Calculated properties

Calculations on [Al(C$_{4}$H$_{3}$O$_{6}$)(H$_{2}$O)$_{3}$] (solvent: water) (octahedral, singlet, ligand bound by 1 alcohol O and 2 carboxyl O, protonated at alcohol O; ligand, in any protonation state: L-tartrate) with B3LYP-D4/C-PCM with no outer waters yield a bond length from Al to the ligand's alcohol O of 1.811 Å, an Al–O_carboxyl bond distance of 1.898 Å, a d$_{min}$(Al–OH2) of 1.937 Å and a largest Al–O$_{w}$ bond distance of 1.970 Å.
Calculations on NMe3 adsorbed on TiN(111), with a full layer of O in the places of the next N (coverage 1.08 per nm², intact) with r2SCAN+rVV10 (remark: an idealized termination; a bond of the surface opens) yield a net atoms-in-molecules (Bader) charge on the adsorbate of 0.20 e and a change in surface work function due to the adsorbate of -2.26 eV.
With HISS, we obtain for a single N-for-O substitution in a low-density model of amorphous InGaZnO$_{4}$ at 4.75 g/cm³ (in place of O that had bonds to Ga (1.88 Å), Zn (2.01 Å) and In (2.26 and 2.45 Å), n-type limit (E$_{F}$ at CBM), ½N$_{2}$ and ½O$_{2}$ reservoirs) (remark: a learned potential made the glass; not checked against measurements, and a related check on crystals missed; one site in one model) an energy required to form the defect in charge state +1 of 5.31 eV and an energy required to form the defect in charge state -1 of 3.33 eV.
Calculations on La-doped wurtzite Al$_{0.67}$Sc$_{0.33}$N with La on 8.33% of cation sites ((0001) film, ε$_{xx}$ = ε$_{yy}$ = +1%, single SQS cell (Al$_{28}$Sc$_{16}$La$_{4}$N$_{48}$), single ferroelectric domain) with r2SCAN (remark: not checked against measurements) yield an e33 of 2.57 C/m², an e31 of -0.59 C/m², an e15 of -0.34 C/m² and a piezoelectric modulus e$_{31}$,f of a laterally clamped film of -2.12 C/m².
Calculations on a shorted capacitor of wurtzite Ga0.67Sc0.33N (0001) between Ti-ended TiN(111) electrodes (8 cation planes thick, ordered alloy with zigzag chains of the rarer cation, rock-salt TiN strained to fit the film, single domain, planes counted from the interface that the polarization points away from) with r2SCAN+rVV10 (remark: not checked against measurements; an interface reacted) yield a polar cation–anion offset (out of plane, cation plane no. 7) of 0.56 Å and a polar cation–anion offset (out of plane, cation plane no. 8) of -1.36 Å.
With scalar-relativistic MP2, we obtain for an isolated neutral H–Re atom pair (lowest electronic state found, relative to the separated-atom limit) (remark: not checked against measurements; lacks spin-orbit coupling, which matters here) an interatomic potential at 1 Å of 7.437 eV, an interatomic potential at 1.1 Å of 3.415 eV, an interatomic potential at 1.2 Å of 0.938 eV, an interatomic potential at 1.3 Å of -0.514 eV and an interatomic potential at 1.4 Å of -1.262 eV.
Calculations on an O atom (bonded to 4 Hf at 2.12 to 2.40 Å; 2.2 Å from the defect's centre; 4.0 Å into the monoclinic HfO2(010) from the electrode's outer plane) at an O vacancy (1.9 Å into the monoclinic HfO2(010) from the electrode's outer plane) in a stack of sandwich of m-phase HfO$_{2}$(010) between molybdenum (110) slabs (oxygen content raised by 5.6 atoms per nm²) with LAK ΔSCF on r2SCAN geometries (remark: atoms' shifts narrowly missed their lab check; one small model of the interface; the oxide's binding energies are probably too high) yield an O 1s BE (vs. E$_{F}$, calibrated to one measured line) of 531.24 eV.
With ωB97M-V//ωB97X-D3(BJ), we obtain for the gas-phase dissociation MoOCl(OEt)⁺ → MoOCl⁺ + OEt (remark: not checked against measurements; a structure keeps a stray imaginary mode) a dissociation energy D_0 of 4.15 eV.